Calculated properties

PBEsol+SOC run on SiC2N4 (Pn-3m), W substituting for Si (WSi), 1 in 8 finished: net spin magnetisation per cell = 1.979 Bohr magnetons, maximum site-projected spin moment = 0.998 Bohr magnetons, largest absolute orbital contribution to an atom's magnetic moment = 0.199 Bohr magnetons
HSE06 hybrid DFT run on HfTiMo2W2O18 (I4mm) (remark: doubtful: the cell and its end members may not have kept one structure) finished: mixing energy relative to TiMoWO9 and HfMoWO9 in the P4mm structure = -40.14 meV/atom
DFT-LDA run on CeAgPb (P63mc) finished: electronic density of states near the Fermi level (within about 0.2 eV) = 3.711 states/eV per atom, spin polarisation of the electronic states near the Fermi level = 91.54 %, maximum site-projected spin moment = 0.864 Bohr magnetons
DFT (PBEsol) run on ordered Ga0.4Al0.6N (I-4m2), Pb substituting for Al (PbAl) (site 1 of 2), 1 in 15 finished: substitutional energy = 6.14 eV
MS0 run on ScTe (scandium monotelluride) (P63/mmc) finished: electronic density of states near the Fermi level (within about 0.4 eV) = 0.617 states/eV per atom
r2SCAN meta-GGA run on RuCo3Ni3Zn (Fmm2) finished: total magnetic moment per atom = 1.00 Bohr magnetons per atom
r2SCAN+rVV10 run on Ca2NiCuSn4 (Amm2) finished: average volume per atom = 23.1 Å3/atom
r2SCAN meta-GGA run on AgIn3As2S2 (P-4m2), neutral In vacancy defect (VIn) (next to 4 As), 32-atom cell, from the pure elements (remark: doubtful) finished: defect formation energy = 3.69 eV
DFT (PBEsol) run on Mn3Co4Al (I4/mmm), neutral Mn antisite on the Co site (MnCo), 32-atom cell (remark: doubtful) finished: electronic density of states near the Fermi level (within about 0.4 eV) = 0.658 states/eV per atom, spin polarisation of the electronic states near the Fermi level = 73.60 %, net spin magnetisation per cell = 45.99 Bohr magnetons, maximum site-projected spin moment = 2.783 Bohr magnetons
DFT (PBEsol) run on ScMn2Al5(100) slab (I4/mmm), 7.8 Å film finished: electronic density of states near the Fermi level (within about 0.2 eV) = 0.713 states/eV per atom, spin polarisation of the electronic states near the Fermi level = -19.85 %, maximum site-projected spin moment = 3.118 Bohr magnetons
DFT (PBEsol) run on Sr2CeO4 (distrontium cerate) (Pbam), (100) facet, 12.1 Å film finished: valence band maximum below the vacuum level = 5.01 eV
HSE06+D3 run on SiTe (silicon monotelluride) (Cmc21), two-dimensional (2D) nanosheet, 1 layer finished: valence band maximum below the vacuum level = 4.87 eV
HSEsol run on La5AuSn2 (Pbam), As substituting for Sn (AsSn), 1 in 8 finished: electronic density of states near the Fermi level (within about 0.4 eV) = 0.717 states/eV per atom
HSE06 hybrid DFT run on RbAgSiF6 (P312), neutral interstitial Rb (Rb_i), 27-atom cell finished: computed max. energy gap near E_F = 4.462 eV, computed energy gap between occupied and unoccupied states = 0.000 eV
r2SCAN meta-GGA run on ordered Cd0.125Zn0.875S0.75Se0.25 (P3m1), neutral S antisite on the Se site (SSe) (site 2 of 2), 48-atom cell finished: average nearest-neighbor outward relaxation at the defect site = -0.088 Å, largest displacement of a host atom = 0.092 Å
DFT (PBEsol) run on D022 tantalum trialuminide (I4/mmm), Au substituting for Al (AuAl) (site 1 of 2), 1 in 27 finished: electronic density of states near the Fermi level (within about 0.4 eV) = 0.249 states/eV per atom
HSE06 hybrid DFT run on CuAl3 (P-3m1), Si substituting for Al (SiAl) (site 3 of 7), 8.33% Si (remark: doubtful: differences from other cells or methods may come from unequal k-meshes, smearings or other settings) finished: electronic density of states near the Fermi level (within about 0.4 eV) = 0.284 states/eV per atom
DFT (PBEsol) run on SrPtAs (I41md), K substituting for Sr (KSr), 1 in 10 finished: substitutional energy = 2.12 eV
r2SCAN meta-GGA run on RbKZnGe (Amm2), neutral interstitial K (K_i), 32-atom cell finished: computed max. energy gap near E_F = 0.633 eV, computed energy gap between occupied and unoccupied states = 0.000 eV
DFT (PBEsol) run on Sc6S5 (C2/m) finished: θ_D^el = 482.4 K
DFT (PBEsol) run on MgAsP (Pna21) finished: hole effective mass m_h* harmonically averaged over directions = 0.854 m₀, shear modulus (VRH average) = 18.55 GPa, modulus of elasticity (Hill average) = 49.55 GPa, mixing energy relative to MgP2 and MgAs2 in the Pna21 structure = 23.45 meV/atom, VRH Poisson's ratio = 0.336, polycrystalline longitudinal elastic wave velocity v_l = 5.101 km/s
HSE06 hybrid DFT run on IrBiP (P21/c), (001) surface, 8.8 Å film (remark: doubtful: it includes the strain energy of another functional's geometry) finished: surface energy = 1.24 J/m²
HSE06 hybrid DFT run on CuSbS (Pnma), Nb substituting for Sb (NbSb), 1 in 8 finished: computed max. energy gap near E_F = 0.492 eV, computed energy gap between occupied and unoccupied states = 0.492 eV, net spin magnetisation per cell = 2 Bohr magnetons, maximum site-projected spin moment = 1.399 Bohr magnetons
DFT (PBEsol) run on ordered In0.5Al0.5As (Amm2), S substituting for As (SAs) (next to 1 As), 1 in 18 finished: electronic density of states near the Fermi level (within about 0.4 eV) = 0.339 states/eV per atom
OFR2 run on AuNbS3 (Cmcm) finished: electronic density of states near the Fermi level (within about 0.4 eV) = 0.079 states/eV per atom
optB88-vdW run on MoGe (P213) finished: formation energy per atom = -0.05 eV/atom
r2SCAN meta-GGA run on Pt8Sb (I4/mmm), (110) surface, 11.9 Å film finished: electronic density of states near the Fermi level (within about 0.2 eV) = 1.067 states/eV per atom
r2SCAN+SOC run on SrMg2Rh (Cmcm), In substituting for Mg, 1 in 16 (remark: doubtful: it includes the strain energy of another functional's geometry) finished: substitutional energy = -0.65 eV
optB86b-vdW run on Sc2CoAl8 (P4/mmm), Nb substituting for Sc (NbSc), 1 in 8 (remark: doubtful: it includes the strain energy of another functional's geometry) finished: substitutional energy = 0.74 eV
DFT-LDA run on VNi2Ga(100) slab (I4/mmm), 7.8 Å film finished: electronic density of states near the Fermi level (within about 0.2 eV) = 1.009 states/eV per atom
PET-OMat-S (machine-learned potential) run on ordered Hf0.6Zr0.4S1.8Se0.2 (P3m1), P substituting for S (PS) (site 7 of 9), 1 in 27 (remark: doubtful: it includes the strain energy of another functional's geometry) finished: substitutional energy = 2.64 eV
DFT (PBEsol) run on Mg2La3In4(001) slab (C2/m), 17.2 Å film finished: WF = 3.41 eV